First-principles data

At the GGA-PBEsol level, Ca2 Eu1 Ga1 Zn2 [I4/mmm] shows a ΔH_mix relative to Ca3Zn2Ga (P4/mmm) and Eu3Zn2Ga (P4/mmm) of -8.446 meV per atom, a Hill-averaged Poisson ratio of 0.231, a polycrystalline P-wave velocity of 3.869 km/s, a polycrystalline shear wave velocity of 2.289 km/s and a Debye temperature (elastic) of 262.5 K.